Calculated properties

r2SCAN on HSE06 geometries run on gallium nitride (GaN), nickel replacing gallium (Ni_Ga), charge 0, spin 3/2, about C3v symmetry, nucleus: Ga with 4 N at 1.95 Å, 5.51 Å from the atom with the most spin, mean of 3 alike (remark: the isotropic part lacks core polarization; in a test radical the isotropic part was over 25% off the all-electron value) finished: ⁶⁹Ga isotropic hyperfine coupling = -1.28 MHz, anisotropic part (A∥ − a_iso)/2 of the ⁶⁹Ga hyperfine interaction = 0.12 MHz
ωB97M-V//ωB97X-D3(BJ) run on gas-phase DEA reaction ZrH2Cl2 + e⁻ → ZrH2Cl⁻ + Cl (remark: not checked against measurements; a ground state's spin is unsure) finished: thermochemical threshold at 0 K = 4.13 eV